Simulation summary

Crystal  Symmetry  System  Method  Remark  Result
anatase titanium(IV) oxide  I4_1/amd  point defect N_O, net spin 0 μB at charge +7 and 1 μB at charge +6  r²SCAN  it has rearranged away from the named sites; the same atoms are lower as another defect; one charge is never the lowest (negative U); an unsure charge correction; such values missed their lab check  lattice relaxation energy in charge state +7, starting from the relaxed structure of charge state +6 1.55 eV; SHR in charge state +7, from the geometry of charge state +6 31; effective vibrational quantum ħΩ at charge +7 along the generalized coordinate Q between charge states +7 and +6 46 meV; effective vibrational quantum ħΩ at charge +6 along the generalized coordinate Q between charge states +7 and +6 54 meV
diamond cubic Si  Fd-3m  Pt on Si's site next to Se on Si's site, net spin 1 μB at charge +1 and 2 μB at charge 0  DD-r2SCAN  the spin is unsure; such values missed their lab check  lattice relaxation energy in charge state +1, starting from the relaxed structure of charge state 0 0.13 eV; SHR in charge state +1, from the geometry of charge state 0 6.0; effective vibrational quantum ħΩ at charge +1 along the generalized coordinate Q between charge states +1 and 0 21 meV; lattice relaxation energy in charge state 0, starting from the relaxed structure of charge state +1 0.12 eV; SHR in charge state 0, from the geometry of charge state +1 5.9; effective vibrational quantum ħΩ at charge 0 along the generalized coordinate Q between charge states +1 and 0 20 meV
α-aluminum(III) oxide  R-3c  point defect Cu_i, net spin 1 μB at charge 0 and 0 μB at charge -1, in a metastable form at charge -1  r²SCAN  one charge is never the lowest (negative U); such values missed their lab check  lattice relaxation energy in charge state 0, starting from the relaxed structure of charge state -1 2.07 eV; SHR in charge state 0, from the geometry of charge state -1 53; effective vibrational quantum ħΩ at charge 0 along the generalized coordinate Q between charge states 0 and -1 34 meV; effective vibrational quantum ħΩ at charge -1 along the generalized coordinate Q between charge states 0 and -1 27 meV; FWHM at 0 K of the luminescence from hole capture by a centre of charge -1 0.72 eV
monoclinic HfO2  P21/c  interstitial H next to interstitial O, net spin 0 μB at charge +1 and 1 μB at charge 0, in a metastable form at charge 0  HSE06  a lower electronic state was found; one charge is never the lowest (negative U); from an extrapolated curve; such values missed their lab check  lattice relaxation energy in charge state 0, starting from the relaxed structure of charge state +1 3.91 eV; SHR in charge state 0, from the geometry of charge state +1 120
3C-carborundum  F-43m  point defect Sc_Si, net spin 0 μB at charge +1 and 1 μB at charge 0  HSE06  the spin is unsure; may be a broken-symmetry spin state; from an extrapolated curve; such values missed their lab check  lattice relaxation energy in charge state +1, starting from the relaxed structure of charge state 0 0.40 eV; SHR in charge state +1, from the geometry of charge state 0 7.8
low quartz (silicon(IV) oxide)  -  C_Si–F_i center, net spin 0 μB at charge +1 and 1 μB at charge 0  DD-r2SCAN  the same atoms are lower as another defect; a lower electronic state was found; it has rearranged away from the named sites; such values missed their lab check  lattice relaxation energy in charge state +1, starting from the relaxed structure of charge state 0 5.13 eV; lattice relaxation energy in charge state 0, starting from the relaxed structure of charge state +1 4.65 eV
β-trisilicon tetranitride  -  O_N–H_i center, on the N site with 3 Si neighbours at a mean 1.73 Å, net spin 1 μB at charge -1 and 0 μB at charge -2, in a metastable form at charge -2  HSE06  one charge is never the lowest (negative U); the pair isn't bound at some charges; from an extrapolated curve; such values missed their lab check  lattice relaxation energy in charge state -2, starting from the relaxed structure of charge state -1 1.66 eV; SHR in charge state -2, from the geometry of charge state -1 29